Formula; Symmetry; System; Method; Result
K4H2ClBr; P2/m; -3% biaxial strain in the (001) plane; DFT (PBEsol); cell volume per atom 26.6 Å3/atom
layered CoLiO₂; -; +3.6% [11̄00] uniaxial strain, lateral dimensions fixed; SCAN0; calculated Eg^dir 5.842 eV